Calculated properties

A C atom (in a molecule with no bond to the surface; bonded to 3 H and C; one of 4 alike) of intact adsorbed Si(OEt)4 on β-Si3N4(0001) with 6.0 NH2 and 6.0 NH per nm² (coverage 0.67 per nm²) was studied in HSE06 ΔSCF on r2SCAN+rVV10 geometries (remark: its lab check passed, but had no case like this), where its binding energy E_b of the carbon 1s level with respect to the vacuum level of the surface without adsorbates (calibrated to one measured line) equals 289.76 eV.